compound; space group; system; theory; volume [Å³/atom]
ZrHf5N6; C2/m; -; DFT-PBE; 11.7
In3Al2GaP3As3; Cm; [001] axis strained uniaxially by -1%; DFT-PBEsol; 24.0